{"compound": "fully strained Al0.25Ga0.75N on (0001) GaN", "system": "Ga atom (bonded to 1 H at 1.82 Å and 4 N at 1.97 to 2.03 Å; bonded to the added H; 1.6 Å into the GaN from the interface at the N face (000-1) of GaN) at interstitial H (charge -1; 2.3 Å into the GaN from the interface at the N face (000-1) of GaN) in a stack", "method": "PBEsol ΔSCF on HSE06 geometries", "remark": "atoms' shifts narrowly missed their lab check; one small model of the interface; the alloy is an ordered stand-in", "Ga 2p BE shift (reference: mean line position inside defect-free GaN) [eV]": -0.70, "initial-state Ga 2p CLS vs. the mean line of the defect-free GaN interior [eV]": -0.69, "contribution of final-state effects to the gallium 2p XPS peak shift from the mean position inside the GaN without the defect [eV]": -0.01}
{"compound": "N diffusion along the coincidence interface of Ir(111) with Ta-terminated WC-type TaN(0001)", "system": "matched at 16:13 surface cells, rotated by 13.9°, TaN strained by 2.7% and 2.7%", "method": "RPBE", "remark": "the same calculation in r2SCAN missed its lab check; an idealized interface", "diffusion barrier of interstitial N along [-101] [eV]": 1.64, "diffusion barrier of interstitial N along [1-21] [eV]": 1.64}